- Sr3CoNb2O9 in C2/m, (201) surface, ending in Sr3O3 over CoNb2O6 and, on the other side, ending in CoNb2O6 over Sr3O3: r2SCAN+U averaged surface energy E_surf 1.20 J/m^2, occupied surface-state energy referenced to the valence band top 0.13 eV, directionally averaged mean tensile surface stress f 1.7 N/m
- baddeleyite-type HfO2, complex formed by C on the O site and Sn on the Hf site: PBE0 E_bind (positive if bound) for C_O (q = +4) + Sn_Hf (q = 0) ⇌ (C_O–Sn_Hf) (q = +4) 0.68 eV, E_bind (positive if bound) for C_O (q = +2) + Sn_Hf (q = 0) ⇌ (C_O–Sn_Hf) (q = +2) 1.31 eV, E_bind (positive if bound) for C_O (q = -2) + Sn_Hf (q = 0) ⇌ (C_O–Sn_Hf) (q = -2) 0.96 eV
- monoclinic Ni3PdSe8 in C2/m: r2SCAN+rVV10 1L electron affinity 4.99 eV, layer thickness d (between outermost atomic centres) 2.57 Å, d_interlayer (bulk) 5.48 Å, closest interlayer contact distance 3.43 Å
- triclinic Ba3Si2B6O16 in P-1, Be on the B site, site 2i at 0.32 0.76 0.3: r2SCAN with HSE06 band edges no. of unpaired electrons for defect charge 0 1, no. of unpaired electrons for defect charge -1 0.00
- cubic La3AlO(1 1 0) surface in Pm-3m, top layer a half-occupied layer of La, then LaAlO: r2SCAN+rVV10 surface formation energy 1.3 J/m^2
- rhombohedral LuBi3O6(21-34) surface in R-3, top layer O, then O and Bi2O: DFT (r2SCAN) surface formation energy 0.5 J/m^2
- BaTe3 in P-421m, Sb on Te's site, site 2c at 0 0.5 0.12: r2SCAN+rVV10 with HSE06 band edges (remark: further charges may be stable) (1+/1-) charge transition level above the VBM 0.55 eV, (1+/1-) charge transition level below the CBM 0.95 eV
- orthorhombic Ba2CaWN4(0 0 1) surface in Fddd, top layer Ba, then Ca: DFT (r2SCAN) outward shift δz of outer Ba atoms with respect to mid-slab -0.48 Å
- orthorhombic Bi3InS6(1 1 0) surface in Cmc2_1, top layer S, then Bi, from the bulk band edges: hybrid DFT (HSE06) ionization energy 6.4 eV
- tetragonal GeS2 in I-42d: DFT (r2SCAN) formation energy -0.4 eV per atom [experimental value: GeS2 (phase not stated): formation enthalpy -125.4 kJ/mol (298 K)]
- monoclinic Tb3Pd7P4(1 1 2) surface in C2/m, top layer PdP, then P: DFT (r2SCAN) surface formation energy 1.2 J/m^2
- trigonal Ag2GaAlO4 in P-3m1, vacancy on the Al sublattice: r2SCAN with HSE06 band edges emission linewidth at room temperature for electron capture by the -2 charge state 0.39 eV